| Compound | System | Theory | Remark | ε∞ along a | bb component of the electronic dielectric tensor | High-frequency relative permittivity parallel to the c axis |
|---|---|---|---|---|---|---|
| Ruddlesden-Popper Sr4Ti3O10 with 1 La for Sr and 1 Na for Sr in 2 formula units | lowest arrangement found, stress-free, space group P1, the ideal Ruddlesden-Popper cell's axes a ≤ b | PBEsol on r2SCAN+rVV10 geometries | this method missed its lab check; the Ruddlesden-Popper cell can't hold tilts that may lower it | 5.68 | 5.66 | 5.28 |
| perovskite BaZrO3 with 1 La_Ba and 1 Li_Ba substitutions in 8 formula units | configuration: lowest-energy found, stress: none, space group: Pm, axes: pseudocubic (a ≤ b ≤ c) | DFT (PBEsol) | the same calculation in PBEsol on the r2SCAN+rVV10 structure missed its lab check | 4.90 | 4.88 | 4.88 |
| rutile-structured TiO2 with Ti-site co-substitution of 2 Y and 1 Mo per 16-f.u. supercell | most stable configuration found, cell and ions fully relaxed, P1 symmetry, ideal rutile axes (a ≤ b) | DFT (PBEsol) | the same calculation in PBEsol on the r2SCAN+rVV10 structure missed its lab check; the rutile cell is partly reconstructed; the rutile cell can't hold a distortion that may lower it | 6.61 | 6.59 | 7.51 |
| perovskite CaTiO3 with 1 In substituting for Ti and 1 H interstitial per 8 formula units | lowest-energy config. found, stress = 0, SG P1, pseudocubic a ≤ b ≤ c | DFT (PBEsol) | the same calculation in PBEsol on the r2SCAN+rVV10 structure missed its lab check | 5.61 | 5.50 | 5.46 |
| anatase TiO2 co-doped with 1 Sc and 1 Sb on Ti sites per 16 formula units | zero-stress geometry in Pm, lowest-energy atomic arrangement found, directions of the perfect anatase cell, taking a ≤ b | DFT (PBEsol) | the same calculation in PBEsol on the r2SCAN+rVV10 structure missed its lab check | 6.41 | 6.35 | 5.93 |
| Zr-site-substituted BaZrO3 in the perovskite structure (2 Hf per 8 f.u.) | one quasi-random cell, stress-free, space group Cmcm, pseudocubic axes a ≤ b ≤ c | PBEsol on r2SCAN+rVV10 geometries | this method missed its lab check; its symmetry isn't settled | 4.88 | 4.88 | 4.88 |